DFT results

crystal	system	theory	remark	result
α-cristobalite SiO2(101) with 4.9 single silanols per nm²	reaction O-SiHMe2* + H → O-SiHMe(CH2)* + H2 (hydrogen abstraction by a radical; following O-H* + SiH2Me2 → O-SiHMe2* + H2; the grafted Si is bonded to one O of the surface), 1.63 nm² cell	transition-state theory on r2SCAN+rVV10	not checked against measurements	log10 of the pseudo-first-order rate constant (s⁻¹) for reaction of a free site with the gas at 1 Torr and 100 °C 3.6; log10 of the pseudo-first-order rate constant (s⁻¹) for reaction of a free site with the gas at 1 Torr and 200 °C 4.0; log10 of the pseudo-first-order rate constant (s⁻¹) for reaction of a free site with the gas at 1 Torr and 300 °C 4.3; log10 of the pseudo-first-order rate constant (s⁻¹) for reaction of a free site with the gas at 1 Torr and 400 °C 4.5
clean strained Si(001)-(2×1), ε_∥ = +1.5%	reaction SiH3CH3(g) → SiH2CH3* + H* (dissociative adsorption) at the two atoms of one dimer (bare Si and bare Si), 2.44 nm² cell	transition-state theory on HSE06-D3(BJ)//r2SCAN+rVV10	r2SCAN+rVV10 missed its lab check on barriers	log10 of the gas-surface reaction rate in s⁻¹ per free site at a reactant gas pressure of 1 Torr and 400 °C 4.5; log10 of the gas-surface reaction rate in s⁻¹ per free site at a reactant gas pressure of 1 Torr and 600 °C 3.9; log10 of the gas-surface reaction rate in s⁻¹ per free site at a reactant gas pressure of 1 Torr and 800 °C 3.6; log10 of the gas-surface reaction rate in s⁻¹ per free site at a reactant gas pressure of 1 Torr and 1000 °C 3.4; log10[k(400 °C)/s⁻¹], starting from the adsorbed state 10.3; log10[k(600 °C)/s⁻¹], starting from the adsorbed state 10.7